Calculations on interstitial Zr in diamond cubic Si [Fd-3m] (charge +1, spin 3/2, about Td symmetry, nucleus: Zr with 10 Si at 2.52 to 2.81 Å, part of the defect and with the most spin) with HSE06 hybrid DFT (remark: hardly checked against measurements for such a metal; much of the isotropic part may be the PAW potential's error; the isotropic part is numerically unsure by about 3 MHz; the orbital term is left out, and may be large; the isotropic part lacks core polarization) yield a principal ⁹¹Zr hyperfine value (smallest in size) of 26.1 MHz, a principal ⁹¹Zr hyperfine value (middle in size) of 26.1 MHz and a principal ⁹¹Zr hyperfine value (largest in size) of 26.1 MHz.

Calculations on atomic I adsorbed on Ni-terminated δ-Ni2Si(100) (axes b < a < c) precovered with 6.7 I per nm² (1.05 nm² of surface per periodic cell) with RPBE//rev-vdW-DF2 (remark: the same calculation in rev-vdW-DF2 missed its lab check on clean surfaces) yield an adsorption energy (negative if bound) of -1.26 eV and a change in adsorption energy from the clean surface (positive if weaker) of 1.28 eV.

Calculations on a Ga atom (bonded to 4 O; 3.65 Å from the defect) at an O vacancy holding one H (charge -1; as H on metal; the missing O was bonded to 2 Ga and 2 Zn; nearest metals Ga at 1.8 Å, Zn at 2.6 Å, Zn at 2.8 Å, Zn at 3.3 Å and Zn at 3.4 Å) in amorphous Ga-Zn oxide (Ga:Zn = 1:2) with LAK on r²SCAN geometries (remark: such values missed their lab check; a learned potential made the glass; metals trap two of the electrons, and in HSE06 such forms are almost never as stable as charge +1; includes a lasting rearrangement of the glass) yield a quadrupole coupling C_Q of ⁷¹Ga of 19.7 MHz.

With rev-vdW-DF2//r²SCAN+rVV10, we obtain for the etch step (*O)SiF3 + HCl(g) + H2O(g) → *OH + H2O(g) + SiClF3(g) (HCl breaking the last Si-O back bond, with H2O as the proton's relay; once the site has reacted with 1 HF) on low-quartz SiO₂ (0001) surface covered with geminal silanols at 9.7 OH groups per nm² (computational cell spanning 1.44 nm² in the surface plane) (remark: r2SCAN+rVV10 missed its lab check on barriers; a better way to the gas may need less; a proton is already shared or passed in the adsorbed state) an overall barrier (largest rise from any state to a later one, desorption included) of 1.55 eV.

With RPBE on rescaled rev-vdW-DF2 geometries, we obtain for inward diffusion of F at the Mo(110) surface (1.8 F atoms/nm², from its most stable site on the surface to that 2.15 to 4.3 Å deep) (remark: not checked against measurements) an overall barrier (without zero-point energy) of 6.24 eV.

With r2SCAN meta-GGA, we obtain for Li and Ta co-doped wurtzite GaN (12.5% and 12.5% of cation sites, respectively) (fully relaxed, single Ga₃₆Li₆Ta₆N₄₈ SQS) (remark: not checked against measurements) a lattice constant a of 3.254 Å and a lattice constant c of 5.107 Å.

Calculations on yttrium substituting for hafnium (Y_Hf) in ordered Hf₀.₅Zr₀.₅O₂ [No. 7] (polar orthorhombic phase, Hf and Zr in alternate (001) planes, charge -1, atom: Hf with 7 O at 2.00 to 2.27 Å, 3.8 Å from the defect) with r2SCAN meta-GGA yield a Bader charge of Hf (ground state) of 2.64 e and a change in the Bader charge of Hf (from the perfect crystal) of -0.02 e.

With RPBE ΔSCF on r²SCAN+rVV10 geometries, we obtain for a C atom (bonded to 2 H and 2 C) of intact adsorbed EtCOOH on (0001) face of ruthenium with 25% of its hcp hollows filled by oxygen in a 2×2 superstructure (adsorbate coverage of 0.99 per nm²) (remark: not checked against measurements; the hole is probably overscreened in this small cell) a core-level C 1s binding-energy shift (relative to C bonded to 2 H and 2 C in gaseous EtCOOH, after adding the adsorbate-free surface's work function) of -0.64 eV.